According to DFT-r2SCAN, a neutral Al self-interstitial (Al_i) in Zr3AlO [No. 63] (supercell of 30 atoms) has a N(E) within ~0.4 eV of EF of 0.556 states/eV per atom.
According to DFT-PBEsol, YAl2 [I41/amd] has a N(E) within ~0.4 eV of EF of 0.534 states/eV per atom.
At the GW (G0W0@HSE06) level, InGa4AlSb6 [P2] shows a calculated width of the largest electronic gap close to EF of 1.004 eV and a calculated E_gap (HOMO-LUMO) of 1.004 eV.
According to DFT-r2SCAN, Pt substituting for Mn (4-fold site) in YMn7O12 [Im-3] (1 in 14) (remark: not the ground state; doubtful: it includes the strain energy of another functional's geometry) has a substitution energy of 3.45 eV.
According to DFT-PBEsol, Fe6CoPd5 (001) [No. 71] (film 5.6 angstroms in thickness) has a magnetic moment per atom of 1.80 μB/atom.
At the DFT-PBEsol level, Co substituting for Mg in bridgmanite (MgSiO3) [Pnma] (1 in 8) shows a substitution energy of 5.01 eV.
According to DFT-PBEsol, a neutral Ni vacancy (V_Ni) (site 4 of 4) in La3YNi8 [No. 8] (36-atom supercell, referenced to the pure elements) has a formation energy E_f of 1.74 eV.
At the DFT-PBEsol level, ScIn3AlN5 (100) [No. 44] (film 3.4 angstroms in thickness) shows a specific surface energy of 1.08 J/m^2.
According to DFT-r2SCAN, Ti8Ta (110) [No. 139] (film 12.2 angstroms in thickness) has a mean distance to the closest neighbouring atom of 2.823 Å, a slab thickness d between the centres of the outermost atoms of 10.07 Å and a minimum atomic pair distance r_min of 2.776 Å.
At the DFT-r2SCAN level, a neutral B vacancy (V_B) in CrGaB2O6 [No. 148] (supercell of 40 atoms) shows a mean radial shift ⟨Δr⟩ of the defect's first neighbours (negative if inward) of 0.186 Å and a maximum displacement of a host atom from its unrelaxed position of 0.226 Å.
At the DFT-HSE06 level, a neutral Ga vacancy in YGa2AlN4 [Pmm2] (32-atom cell) shows a mean radial shift ⟨Δr⟩ of the defect's first neighbours (negative if inward) of 0.269 Å and a maximum displacement of a host atom from its unrelaxed position of 0.395 Å.
According to DFT-r2SCAN, MoPd2Si3 [No. 26] has a N(E) within ~0.4 eV of EF of 0.265 states/eV per atom.